Computed values

Within r2SCAN + SOC + Boltzmann transport with a constant mean free path, Rh3La4 [I-43d] (r2SCAN structure) (remark: the same calculation in r2SCAN missed its lab check) is found to have an ordinary weak-field Hall coefficient at 295 K (negative if electron-like) of -0.996 ×10⁻¹⁰ m³/C.
A Ga atom (neighbours O at 1.82, 1.84, 1.88 and 1.88 Å; nearest metal Zn at 3.01 Å; 2.92 Å from the defect) at interstitial H (charge 0; as H on metal; nearest metals Zn at 1.8 Å, Ga at 2.6 Å, Ga at 2.7 Å, Ga at 2.9 Å and Zn at 3.1 Å) in a-InGaZnO (In:Ga:Zn = 2:3:1) was studied in LAK on r2SCAN geometries (remark: a learned potential made the glass; the isotropic part lacks core polarization; this form is never the stable one in HSE06), where its isotropic ⁶⁹Ga hyperfine coupling equals -29.2 MHz, its principal ⁶⁹Ga hyperfine value (smallest in size) equals -28.2 MHz, its principal ⁶⁹Ga hyperfine value (middle in size) equals -28.7 MHz and its principal ⁶⁹Ga hyperfine value (largest in size) equals -30.6 MHz.
Within a collision-limit estimate on CCSD(T)//PBE0-D3(BJ) with Lindemann falloff, the gas-phase reaction TiI3 → TiI2 + I (remark: not checked against measurements) is found to have a log10 of an upper bound on the rate constant in s⁻¹ (300 °C, in 100 Pa of N2) of -12.8.
Re on W's site in amorphous W2N (mean over sites) was studied in r²SCAN (remark: not checked against measurements; a learned potential made the glass), where its substitution energy (against bulk Re and bulk W) equals -0.03 eV.
The reaction Si-H* + Si2H6 → Si-SiH3* + SiH4 on H/Si(100)-(2×1) at one H per dimer atom (1.18 nm² cell) was studied in ωB97M-V//r2SCAN+rVV10 (remark: r2SCAN+rVV10 missed its lab check on barriers), where its activation barrier (from the adsorbed state) equals 2.63 eV and its transition-state energy (relative to the separated reactants) equals 2.14 eV.
the reaction ZrI2(g) + e⁻ → ZrI(g) + I⁻(g) was studied in r2SCAN-D4//ωB97X-D3(BJ) (remark: not checked against measurements; a ground state's spin is unsure), where its thermochemical threshold energy at 0 K equals 0.80 eV.
B on the Hf site in CdI2-type HfS2 was studied in HSE06 (remark: not checked against measurements), where its transition level above valence band (+1/-1) equals 0.60 eV and its transition level below conduction band (+1/-1) equals 1.24 eV.
Within RPBE//rev-vdW-DF2, the reaction SiI* + H* → HI* + Si* on Si-terminated tetragonal MoSi2(112) precovered with 7.3 Si per nm² (1.24 nm² cell) (remark: an adsorbed state may be short-lived; the surface itself rearranges; the layer rearranges into a lower form than its reference; the search may have missed a lower arrangement of the layer; only an estimate, as no saddle converged) is found to have a reverse activation barrier from the separately adsorbed products of 1.31 eV.
Within rev-vdW-DF2, O2 adsorbed on the MeCp-precovered Ir(111) surface (1.9 MeCp/nm²) (1.61 nm² cell) (remark: this method missed its lab check on clean surfaces) is found to have an adsorption energy (negative if bound) of -1.75 eV.
Within r2SCAN + Boltzmann transport with a constant mean free path, Ni3Y2Si5 [Ibam] (r2SCAN structure, axes c < a < b) (remark: this method missed its lab check) is found to have an ordinary weak-field Hall coefficient at 295 K (negative if electron-like) (field along a) of 5.86 ×10⁻¹⁰ m³/C, an ordinary weak-field Hall coefficient at 295 K (negative if electron-like) (field along b) of 9.84 ×10⁻¹⁰ m³/C, an ordinary weak-field Hall coefficient at 295 K (negative if electron-like) (field along c) of 11.0 ×10⁻¹⁰ m³/C and an ordinary weak-field Hall coefficient at 295 K (negative if electron-like) (averaged over directions) of 8.90 ×10⁻¹⁰ m³/C.
Within r²SCAN, a defect pair of a Si-on-N antisite defect and O on the N site in β-Si3N4 (charge -2, on the N site with 3 Si at 1.73 to 1.74 Å) is found to have a Bader charge of N (one atom 2.8 Å from the defect's centre) of -2.29 e, a Bader charge of Si (one atom 3.2 Å from the defect's centre) of 1.80 e, a Bader charge of Si (one atom 3.3 Å from the defect's centre) of 3.08 e, a Bader charge of Si (one atom 3.5 Å from the defect's centre) of 3.08 e, a Bader charge of N (mean over 2 atoms 3.6 Å from the defect's centre) of -2.29 e and a Bader charge of N (mean over 2 atoms 4.0 Å from the defect's centre) of -2.30 e.
The etch step Cl2(g) → Cl (near the surface, with no covalent bond to it) + Cl (on a further Si), with none of the surface's bonds parted (the first reaction of Cl2 near the Si-Si back bond of (*Si)SiCl3; once the site has reacted with 2 Cl2) on Si0.5Ge0.5(100)-(2×1), with one Cl on each dimer atom (1.22 nm² cell) was studied in transition-state theory on rev-vdW-DF2//r2SCAN+rVV10 (remark: r2SCAN+rVV10 missed its lab check on barriers; a higher saddle may lie on the way; a lower path may exist; another bond may react more easily; includes the strain of a crowded layer; one random arrangement of the alloy), where its log10 of the rate of crossing the barrier in s⁻¹ (from the gas at 1 Torr, per free site, 25 °C) equals -10.5, its log10 of the rate of crossing the barrier in s⁻¹ (from the gas at 1 Torr, per free site, 250 °C) equals -5.0, its log10 of the rate of crossing the barrier in s⁻¹ (from the gas at 1 Torr, per free site, 600 °C) equals -2.0, its log10 of the rate constant of crossing the barrier in s⁻¹ (from the adsorbed state, 25 °C) equals -3.8 and its log10 of the rate constant of crossing the barrier in s⁻¹ (from the adsorbed state, 250 °C) equals 2.7.
Within r2SCAN+rVV10, butyltrihydroxysilane adsorbed on a-SiO2 with a surface OH coverage of 4.1 per nm² (1.45 nm² cell) (remark: one patch of a glass that a learned potential made; the slab has a lower form) is found to have a change in the cell's dipole moment on adsorption (positive if its positive end points outward) of -0.02 e Å, a zero-point correction to the adsorption energy of 0.11 eV and a harmonic entropy of adsorption (250 °C, 1 bar) of -232 J/(mol K).
Within r²SCAN, an O atom (bonded to 2 Ga and 1 Zn; 3.43 Å from the defect) at an O vacancy holding one H (charge -1; as H on metal; the missing O was bonded to 3 Ga; nearest metals Ga at 1.9 Å, Ga at 1.9 Å, Ga at 2.3 Å, Zn at 3.2 Å and Ga at 3.3 Å) in Ga-Zn-O in the amorphous phase (Ga:Zn at. ratio 2:1) (remark: not checked against measurements; a learned potential made the glass; metals trap two of the electrons, and in HSE06 such forms are almost never as stable as charge +1; without the cell's charged background, about 0.2 eV higher per unit of positive charge; with the core hole its sign may differ) is found to have an initial-state O 1s binding-energy shift (relative to its element's mean in the defect-free film) of -0.03 eV and an initial-state O 1s binding-energy shift (relative to the same atom without the defect) of -0.08 eV.
An O atom (bonded to 1 In, 2 Ga and 1 Zn; 3.24 Å from the defect) at an O vacancy holding one H (charge -1; as H on metal; the missing O was bonded to 1 In, 1 Ga and 1 Zn; nearest metals In at 1.9 Å, Ga at 2.1 Å, Zn at 2.1 Å, Ga at 2.8 Å and Ga at 3.2 Å) in amorphous-phase InGaZnO4 was studied in LAK on r2SCAN geometries (remark: such values missed their lab check; a learned potential made the glass; it may ionize in a larger cell; metals trap two of the electrons, and in HSE06 such forms are almost never as stable as charge +1), where its quadrupole coupling C_Q of ¹⁷O equals -1.34 MHz.
the transformation of Si(OH)3(OGe(OH)3) into P(O)(OH)2(OGe(OH)3) by aqueous H3PO4 with Si(OH)4 as the by-product (undissociated molecules at 1 mol/L in pure water, no explicit solvent) was studied in ωB97M-V/SMD//B3LYP-D4 (remark: checked against only a few measurements), where its Gibbs energy of reaction at 25 °C equals 1.6 kJ/mol and its electronic energy of reaction equals 1.8 kJ/mol.